Simulation summary

- O3 precursor or reactant on an unpassivated β-Mo2N(001) surface, coverage 0.69 per nm², reacted: split into 3 × O (on Mo), 2 O-O bonds opened: vdW-DF2 (remark: the same calculation in r2SCAN+rVV10 missed its lab check; the surface is metastable, as it has a lower form; other products may be lower) reactive adsorption energy from the gas (negative if exothermic) -11.67 eV
- first transition state in the aqueous cleavage of the Si-N bond of Si(OH)2-NH in the ring Si(OH)2NH(SiH2NH)3 (a cluster model of silicon nitride) by HF with H3O⁺, 3 further explicit waters, etchant at 1 mol/L, its parts already together, associative path; at this point: Si-F forms and H transfer: ωB97M-V/SMD//B3LYP-D4 Si-N Wiberg bond order (bond to the leaving group) 0.52, intrinsic atomic orbital charge on the central Si 1.85 e, intrinsic atomic orbital charge on the leaving N -0.95 e, Si-F Wiberg bond order (forming bond) 0.15
- formation of CH3COOH and Ge(OH)(GeH3)(SiH3)(OGeH3) from CH3C(O)OOH and Ge(OH)(GeH3)2(SiH3) in aqueous solution, 1 M in pure H2O, no dissociation, no explicit solvent waters: LC-ωPBE-D3(BJ)/SMD//B3LYP-D4 (remark: checked against only a few measurements) Gibbs energy of reaction at 25 °C -364.1 kJ/mol
- the gas-phase dissociative electron attachment e⁻ + ScHCl2 → ScCl2 + H⁻: ωB97M-V//ωB97X-D3(BJ) (remark: not checked against measurements) thermochemical threshold energy at 0 K 2.21 eV
- ZrCl4 adsorbed on amorphous SiO2 with 4.1 F per nm², coverage 0.69 per nm², intact: r2SCAN+rVV10 (remark: not checked against measurements; one small patch, and a learned potential made the glass; the surface is metastable, as it has a lower form) adsorption energy (negative if bound) -0.64 eV
- gas-phase reaction HfCp2Me2 + HF → HfCp2MeF + CH4: r2SCAN-D4//PBE0-D3(BJ) (remark: not checked against measurements; the reactants first form a complex; the barrier from the reactants' complex may be much higher) activation enthalpy at 298 K (one step, from separated reactants) -10.2 kJ/mol
- gas-phase dissociation Zn(allyl)Cl → Zn(allyl) + Cl: CCSD(T)//ωB97X-D3(BJ) (remark: not checked against measurements) bond dissociation energy at 0 K 4.62 eV
- Si(110), with one H on each top Si atom, etch step (*Si)(*SiH)2Si(OH) + HF(g) → (*Si)(*SiH)SiF(OH) + *SiH2 (HF breaking the Si-Si chain bond), 1.25 nm² cell: rev-vdW-DF2//r2SCAN+rVV10 (remark: not checked against measurements) adsorption energy before reaction (negative if bound) -0.43 eV, reaction energy (from the separated reactants to the product) -0.14 eV
- gas-phase electron-impact dissociative ionization V(SiH3)3 + e⁻ → V(SiH3)2⁺ (rearranged) + SiH3 + 2e⁻: r2SCAN-D4//ωB97X-D3(BJ) (remark: not checked against measurements) thermochemical threshold energy at 0 K 7.55 eV
- amorphous MoO3 with an OH density of 4.1 nm⁻², as a model of native Mo oxide, reaction butanal → C4H7O* + H* (by C-H scission), slab cell with a surface area of 1.46 nm²: optB88-vdW//r2SCAN+rVV10 (remark: not checked against measurements; one patch of a glass that a learned potential made) reaction energy (from the separated reactants to the adsorbed products) -0.47 eV
- ordered Hf0.5Zr0.5O2 in P2_1, As interstitial, ordered compound, μ_i set to the pure elements: rev-vdW-DF2 with HSE06 band edges (remark: a lower state may be missing; not checked against measurements) formation energy with Fermi level in mid gap 6.38 eV, most stable charge with Fermi level in mid gap 1 e
- bare tungsten(110), tetrakis(dimethylamido)hafnium adsorbed on a full inhibitor layer of diethyl sulfide (bound by Et2S → C2H5S* + C2H5*; 2.7 per nm²), less one molecule per cell,, lateral cell area 1.48 nm², under 10 Pa of gas: transition-state theory on r2SCAN+rVV10 (remark: not checked against measurements; with estimated vibrations) log10 of the equilibrium fractional coverage by the intact molecule, ignoring reactions (250 °C) -6.7
- Ni in Fm-3m, F interstitial at the 1/2⟨110⟩ edge dislocation, 1/2⟨110⟩(111) slip system, dislocation line along ⟨112⟩, one defect every 8.7 Å along the dislocation: RPBE distance from F to its nearest atom (at the core) 2.02 Å, Löwdin charge of F (at the core) -0.59 e, Hirshfeld moment of F (at the core) 0.07 μB, distance of its best site from the core's centre 3.1 Å, excess Voronoi volume of its best site in the clean core 4.5 %
- (Mg, La) co-substituted perovskite SrTiO3 (1 Mg on Ti sites and 2 La on Sr sites per 4 formula units), 0 K clamped monodomain response, lowest-energy atomic arrangement found, zero-stress geometry in P1, axes a_pc ≤ b_pc ≤ c_pc: r2SCAN+rVV10 with PBEsol's Born charges and ε∞ (remark: this method missed its lab check; the cell is polar, so this may be a frozen ferroelectric's response; omits the quantum motion that keeps real SrTiO3 non-polar) lowest principal static permittivity 56.5, middle principal static permittivity 72.9, highest principal static permittivity 143
- Ir(211) with adsorbed CH2F2: detailed balance with unit sticking on r2SCAN+rVV10//rev-vdW-DF2 (remark: the same calculation in rev-vdW-DF2 missed its lab check on binding energies) log10 of the desorption rate constant in s⁻¹ (200 °C) 11.0, log10 of the desorption rate constant in s⁻¹ (300 °C) 11.6, log10 of the desorption rate constant in s⁻¹ (400 °C) 11.9
- CsCl-type NiAl(110) / about 10 Å of melt-quenched Ta3SiN2 / CsCl-type NiAl(110) junction, lowest-energy structure of 3 small-cell samples, stack written from bottom to top, close-packed directions parallel: r2SCAN + Landauer transport (remark: this method missed its lab check on sharp joins of pure metals; a learned potential made the glass) specific resistance 3.22 fΩ m², mean electron reflection probability 76.9 %, Landauer conductance per area 0.2386 ×10¹⁵ S/m²